Computed values

L21 AlCu2Ti, magnesium atom occupying an aluminum lattice site (MgAl), substituted fraction x = 1/8
functional: GGA-PBEsol
density of electronic states g(E) within roughly 0.4 eV on either side of the Fermi level: 0.435 states/eV per atom